Computed values

formula	space group	functional	result
orthorhombic ordered MnAs0.25P0.75	Pmm2, orthorhombic	r2SCAN meta-GGA	formation enthalpy -0.50 eV atom⁻¹
monoclinic Ti2Tl2O5	C2/m, monoclinic	r2SCAN meta-GGA	volume 16.2 Å3/atom
tetragonal AuRu2Ta	P4/mmm, tetragonal	r2SCAN meta-GGA	formation enthalpy -0.19 eV atom⁻¹
C22H34CoN2O20Zn	P-1	r2SCAN+U+rVV10 shifted to the HSE06 gap	refractive index at 589 nm for light polarized at 27° to a 1.52; real part of the refractive index at 589 nm with the electric field 28° off the b axis 1.80; refractive index at 589 nm at 24° to the c axis 1.82
monoclinic USr2Li3S6	C2/m, monoclinic	r2SCAN shifted to the HSE06 gap	refractive index at 589 nm for light polarized nearly perpendicular to the ab plane 2.25; refractive index at 589 nm for light polarized at 8° to a 2.26; refractive index at 589 nm for light polarized along b 2.27
monoclinic Zn2Sr2Sb3	C2/m, monoclinic	r2SCAN + spin-orbit coupling	VB spin splitting 0.00 meV; k-linear spin-splitting coefficient of the valence band 0.00 eV Å; SOC-induced conduction-band spin splitting 0.00 meV; conduction-band spin-splitting coefficient α 0.00 eV Å
rhombohedral ordered Mg0.5Zn0.5MnO3	R3, rhombohedral	r2SCAN+U	Curie temp. 38 K; MFA critical temperature T_c 58 K; Weiss temperature θ_W 58 K; magnon band width 16 meV; spin wave stiffness D 19 meV Å²; exchange stiffness parameter 0.47 pJ/m
BaLaNi10	Pmmm	r2SCAN meta-GGA	⟨V_Bader⟩(Ba) 21.4 Å³; ⟨V_Bader⟩(La) 19.1 Å³; ⟨V_Bader⟩(Ni) 13.2 Å³